* atomic H adsorbed on Si(110), with one H on each top Si atom, coverage 0.80 per nm², reacted: H2 (with H from the surface, unbound): RPBE-D3//r2SCAN+rVV10 (remark: not checked against measurements; other products may be lower) ΔE_ads, reactive, from the gas phase (exothermic < 0) -1.29 eV
* ruthenium aluminide (Pm-3m, no. 221), unsupported 1.9-nm-thick nanosheet with (110) faces, made, slab of 9 atomic layers, ordered F adlayer (7.9 atoms/nm²) on the top surface: RPBE on rescaled r2SCAN geometries (remark: not checked against measurements) surface binding energy per adsorbed F atom with respect to ½ F2 (negative if favourable, not ZPE-corrected) -3.27 eV
* the reaction (MeCp)* → cyclo[C(CH2)CHCHCHCH]* + H* on Ru(0001): harmonic transition-state theory on RPBE//rev-vdW-DF2 lg(k_fwd/s⁻¹) at 200 °C 10.2, lg(k_fwd/s⁻¹) at 300 °C 10.7, lg(k_fwd/s⁻¹) at 400 °C 11.0, log₁₀(k_−1/s⁻¹), reverse step, per site with θ = 1 for each reacting adsorbate, T = 300 °C 6.9
* Zn segregated to the coincidence interface between Mo(001) and TiN(001), solute coverage 1 atom per 0.79 nm², 8:9 coincidence cell, 45° rotation, TiN strained -0.7% and -0.7%: r2SCAN meta-GGA (remark: this method missed its lab check; an idealized interface, with no sites tried inside the TiN) free-surface minus interface segregation energy per solute atom (Rice-Wang, negative = embrittling), with the solute on the TiN fracture surface 2.53 eV, ΔW_sep/A, solute on the TiN fracture surface 0.51 J m-2
* freestanding (011)-oriented antipolar Pbca Hf0.5Zr0.5O2 thin film with a thickness of 3 cation layers, indices in the a, b, c = 10.0, 5.2, 5.1 Å setting, Hf/Zr alternating plane by plane, adsorbate-free: HSE06 on r2SCAN+rVV10 geometries (remark: not checked against measurements) ΔE_bulk of the parent phase relative to the m-phase (P21/c) 55.4 meV per cation
* 3-atom Cu cluster on TiN(111) capped by 1 ML F occupying the N sites of the following layer, lowest-lying isomer found, unreacted with the support: r2SCAN+rVV10 (remark: this method missed its lab check; an idealized termination) E_b = [n E_adatom/slab − E_cluster/slab − (n − 1) E_slab]/n 1.46 eV, energy required to detach a single atom from the cluster onto the bare surface as an isolated adatom 2.03 eV, energy per atom above the bulk-metal reference 2.46 eV, average energy per atom needed to remove all atoms of the cluster from the surface to vacuum as free atoms 1.68 eV
* reaction Al(N(CH3)2)2I* → Al(N(CH3)2)I* + N(CH3)2* on Al-terminated θ-CuAl2(001): r2SCAN+rVV10//rev-vdW-DF2 (remark: this method puts whole depositions too far uphill) Δ_rE for separately adsorbed species 0.20 eV
* am-InGaZnO4 with a surface OH concentration of 6.9 per nm², Zr atom (in C6H17N2OZr; bonded to 2 N and O, and to 2 O of the surface) of the adsorbed product of the step O-Zr(NEtMe)3* + H2O → O-Zr(NEtMe)2(OH)* + HNEtMe (earlier: Zr(NEtMe)4 binds at O-H and loses NEtMe as HNEtMe), adsorbate coverage of 0.86 per nm²: r2SCAN on r2SCAN+rVV10 geometries (remark: one small patch, and a learned potential made the glass; the surface is metastable, as it has a lower form; the product may have lower forms) Bader effective charge of zirconium in the ground state 2.51 e, Bader atomic charge q(Zr) in the core-hole final state, hole charge counted 2.50 e, core-hole-induced increase in the adsorbate's Bader electron count (overestimates CT) 0.48
* an isolated pair of neutral Ar and W atoms, lowest electronic state found, spin-unrestricted: scalar-relativistic r2SCAN excess of α over β electrons at an interatomic distance of 2.2 Å 6, excess of α over β electrons at an interatomic distance of 2.4 Å 6, excess of α over β electrons at an interatomic distance of 2.6 Å 6, excess of α over β electrons at an interatomic distance of 2.8 Å 6, excess of α over β electrons at an interatomic distance of 3 Å 6, excess of α over β electrons at an interatomic distance of 3.25 Å 6
* aqueous cleavage of the Si-Si bond of Si(AsH2)(SiH3)(OH)-SiH3 (a cluster model of silicon with arsenic) by OH⁻, with 3 extra explicit water molecules and 1 M etchant, via an associative route: r2SCAN-D4/SMD//B3LYP-D4 (remark: this method missed its lab check; the change with temperature is unreliable) per-bond log10 TST rate (rate in s⁻¹) for 1 M etchant at T = 80 °C 4.2
* the reaction Ta(NH)Cl2* → TaCl2* + NH* on N-terminated ε-TaN(10-11): harmonic transition-state theory on optB88-vdW//rev-vdW-DF2 (remark: the same calculation in rev-vdW-DF2 missed its lab check on barriers; the saddle has no imaginary mode on a rigid slab; the barrier may be far too high, as the path may not begin at the reactant's lowest pose) lg(k_fwd/s⁻¹) at 200 °C 2.3, lg(k_fwd/s⁻¹) at 300 °C 4.1, lg(k_fwd/s⁻¹) at 400 °C 5.4, log₁₀(k_−1/s⁻¹), reverse step, per site with θ = 1 for each reacting adsorbate, T = 300 °C 8.0
* germanium–rhodium neutral-atom pair in isolation, spin-polarized (unrestricted), lowest state found: scalar-relativistic r2SCAN expectation value of the S² operator with the atoms 1.3 Å apart 0.75, expectation value of the S² operator with the atoms 1.4 Å apart 0.75, expectation value of the S² operator with the atoms 1.5 Å apart 0.75, expectation value of the S² operator with the atoms 1.6 Å apart 0.75, expectation value of the S² operator with the atoms 1.8 Å apart 0.76, expectation value of the S² operator with the atoms 2 Å apart 0.76
* antipolar orthorhombic (Pbca) Hf0.5Zr0.5O2 with Zn on 3.12% of the cation sites and compensating vacancies on 1.56% of the O sites, stress-free, one quasi-random Zr16Hf15ZnO63 cell: r2SCAN+rVV10 (remark: not checked against measurements) shortest pseudocubic lattice parameter 5.010 Å, intermediate axis length of the pseudocubic unit cell 5.078 Å, pseudocubic long-axis length 5.233 Å
* the reaction Al(dmap)I2* → Al(dmap)I* + I* on Al/Ni-terminated NiAl(110), dmap: 1-dimethylamino-2-propoxide: harmonic transition-state theory on r2SCAN+rVV10//rev-vdW-DF2 (remark: the same calculation in rev-vdW-DF2 missed its lab check on barriers; a bond is so stretched that an adsorbate may be little more than its pieces; the barrier may be far too high, as the path may not begin at the reactant's lowest pose; the path may not begin at the reactant's pose; no saddle was found on the path) lg(k_fwd/s⁻¹) at 200 °C 3.9, lg(k_fwd/s⁻¹) at 300 °C 5.6, lg(k_fwd/s⁻¹) at 400 °C 6.8
* β-Si3N4 (P63/m), As on N's site, on the N site with 3 Si neighbours at a mean 1.74 Å, net spin 0 μB at charge 0 and 1 μB at charge -1: HSE06 hybrid DFT (remark: one charge is never the lowest (negative U); such energies were too low in their lab check) vertical optical ionization energy, electron to the conduction band, initial charge state -1 2.39 eV, vertical emission energy for radiative hole capture at charge state -1 3.38 eV
* Sc-doped wurtzite GaN with Sc on 25% of cation sites, (0001)-oriented film at +1% biaxial strain, single Ga36Sc12N48 special quasirandom structure: DFT-LDA (remark: not checked against measurements) electromechanical coupling factor kt² 10.8 %
* Al-substituted rutile TiO2 (16-f.u. supercell, 2 Al_Ti, 1 oxygen vacancy), film orientation: (101), biaxial strain: +1%, space group: P1, configuration: lowest in energy found: r2SCAN+rVV10 (remark: not checked against measurements; the rutile cell can't hold a distortion that may lower it; for one orientation of the dopants) average Al bond length 1.908 Å, shortest bond distance involving aluminum 1.860 Å, CN_eff(Al) 5.9, maximum atomic displacement of Al relative to its ideal position 0.08 Å, average Ti bond length 1.939 Å, shortest bond distance involving titanium 1.746 Å
* amorphous gallium-zinc oxide (1:1 Ga:Zn), O atom (neighbours Ga at 1.89 Å (which has 4 O), Ga at 1.94 Å (4 O), Zn at 2.05 Å (5 O), Ga at 2.26 Å (5 O); 3.7 Å from the defect) at an O vacancy holding one H (charge +1; as H on metal; the missing O was bonded to 2 Ga and 2 Zn; nearest metals Zn at 1.6 Å, Zn at 1.9 Å, Ga at 3.1 Å, Zn at 3.1 Å and Ga at 3.2 Å): r2SCAN ΔSCF (remark: not checked against measurements; a learned potential made the glass; includes a lasting rearrangement of the glass; without the cell's charged background, about 0.2 eV higher per unit of positive charge) O 1s BE shift vs. mean O BE of the defect-free film 0.37 eV
* gas-phase reaction InH3 + H2S → InH2(SH) + H2: r2SCAN-D4//PBE0-D3(BJ) (remark: not checked against measurements; the barrier from the reactants' complex may be much higher) enthalpy of activation at 298 K (one step, relative to separated reactants) 6.6 kJ/mol
* ion-pair production in the gas phase (e + HfBr4 → HfBr3⁺ + Br⁻ + e): ωB97M-V//ωB97X-D3(BJ) (remark: not checked against measurements) thermochemical threshold at 0 K 8.82 eV
* Zr-O bond breaking by F⁻(aq) in ZrO2 modeled as a Zr(OH)3-OZr(OH)3 cluster, with 3 more explicit water molecules and 1 mol dm⁻³ etchant, entering group attaches to the metal first, not the most favourable route found: ωB97M-V/C-PCM//B3LYP-D4 (remark: this method missed its lab check; the metal has fewer neighbors than in many solids, so may react far more easily than its film; the metal may hold too few waters; ωB97M-V's barriers on metals are below measured ones; forms with a further bridge, which can be much lower, were left out) largest free energy barrier at 25 °C measured from the reactants or any preceding minimum 62.2 kJ/mol
* the gas-phase reaction MoOCl3 → MoCl3 + O: a collision-limit estimate on ωB97M-V//PBE0-D3(BJ) with Lindemann falloff (remark: not checked against measurements) upper bound on the rate constant as log10(k/s⁻¹), 300 °C, 100 Pa N2 -34.8
* amorphous TiO2 with 4.1 OH per nm², reaction [C2H3O2]* + Hf(NMe2)4 → NMe2* + [C2H3O2]Hf(NMe2)3* (Hf(NMe2)4 = tetrakis(dimethylamido)hafnium) at a full inhibitor layer of acetic acid (bound by AcOH + OH* → C2H3O2* + H2O; 4.1 per nm²), 1.46 nm² cell: r2SCAN+rVV10 (remark: an unconfirmed saddle; one patch of a glass that a learned potential made) length of the reacting Hf–O bond in the transition-state structure 2.92 Å, length of the reacting N–Ti bond in the transition-state structure 2.92 Å, length of the reacting Hf–N bond in the transition-state structure 2.11 Å, length of the reacting O–Ti bond in the transition-state structure 2.17 Å
* Al(CH3)2Cl(ads) + TiCl4(ads) → Al(CH3)2Cl2(ads) + TiCl3(ads) on Al-terminated γ-TiAl(110): rev-vdW-DF2 (remark: this method puts whole depositions too far uphill) Δ_rE for separately adsorbed species 0.50 eV
* slab model of the orthorhombic Pca21 ZrO2 (001) surface (free-standing, 6 cation layers), polar axis ∥ c, NH3 coverage of 2 per 27 Å² cell on each face, face signs from as-cut P: r2SCAN on r2SCAN+rVV10 geometries (remark: not checked against measurements; the film left that phase as it relaxed, and what it became depends on the search; sensitive to the arrangement of H) vacuum level of the positively polarized surface relative to the negatively polarized surface -1.21 eV
* a-WO3 surface (4.1 OH nm⁻²) representing the native oxide of tungsten, reaction O-[C3H9Si]* + Hf(NMe2)4 → O-Hf(NMe2)3* + [C3H9Si]NMe2 (Hf(NMe2)4 = tetrakis(dimethylamido)hafnium) at a full inhibitor layer of (dimethylamino)trimethylsilane (bound by SiMe3(NMe2) + H* → SiC3H9* + C2H7N; 2.7 per nm²), 1.46 nm² surface unit cell: rev-vdW-DF2//r2SCAN+rVV10 (remark: not checked against measurements; a lower path may exist; a surface atom is drawn up, over an unknown barrier; an unconfirmed saddle; one patch of a glass that a learned potential made) transition-state level, with the zero of energy at the separated reactants 1.64 eV, activation barrier relative to the adsorbed state 2.21 eV
* tin–mercury neutral-atom pair in isolation, spin-polarized (unrestricted), lowest state found: scalar-relativistic LDA (remark: unlike r2SCAN's) excess of α over β electrons at an interatomic distance of 0.4 Å 0.00
* gaseous NCl3, name: nitrogen trichloride: ωB97M-V//ωB97X-D3(BJ) Cl 3p character of the excess-electron orbital in the highly stretched anion 90 %, N 2p character of the excess-electron orbital in the highly stretched anion 7 %, root-mean-square radius of the extra electron's orbital in the much stretched anion 1.5 Å
* tetragonal (P42/nmc) HfO2 with Y on 6.25% of the cation sites and compensating vacancies on 1.56% of the O sites, clamped to the polar phase's (111) plane at +3% biaxial strain, in its own lowest orientation, one quasi-random Hf30Y2O63 cell: r2SCAN meta-GGA (remark: the same calculation in r2SCAN+rVV10 missed its lab check; the tetragonal cell is distorted, and is tetragonal only on average) one third of the trace of the static dielectric tensor at fixed strain 28.8, clamped out-of-plane static dielectric constant, with the fourfold axis tilted about 55° from the normal 23.6, lowest principal static κ at fixed strain 19.1, intermediate principal static dielectric constant at constant strain 29.4, ε_max^S (static, largest principal value) 38.0
* amorphous Ga-Zn oxide (Ga:Zn = 1:5), Zn atom (with a share of the trapped electrons; neighbours O at 1.95 and 1.99 Å; nearest metal Zn at 2.39 Å; 1.36 Å from the defect) at an O vacancy (charge 0; the missing O was bonded to 4 Zn; nearest metals Zn at 1.4 Å, Zn at 1.9 Å, Zn at 1.9 Å, Ga at 3.3 Å and Zn at 3.5 Å): HSE06 on r2SCAN geometries (remark: such values missed their lab check; a learned potential made the glass) nuclear quadrupole coupling constant C_Q of ⁶⁷Zn 41.1 MHz, EFG asymmetry parameter η 0.82
* alpha-quartz silicon dioxide (P3_221, no. 154), Cu_i, 0 charge state, S = 1/2, symmetry close to C2: HSE06 hybrid DFT (remark: this charge is never the stable one) net unpaired spin on all copper atoms combined 0.35 electrons, net unpaired spin on all oxygen atoms combined 0.45 electrons, net unpaired spin on all silicon atoms combined 0.20 electrons
* reaction Si2* → 2 Si* on Si-terminated IrSi(011) (axes b < a < c): harmonic transition-state theory on optB88-vdW//rev-vdW-DF2 (remark: the same calculation in rev-vdW-DF2 missed its lab check on barriers) lg(k_fwd/s⁻¹) at 200 °C 11.0, lg(k_fwd/s⁻¹) at 300 °C 11.3, lg(k_fwd/s⁻¹) at 400 °C 11.5, log₁₀(k_−1/s⁻¹), reverse step, per site with θ = 1 for each reacting adsorbate, T = 300 °C 8.9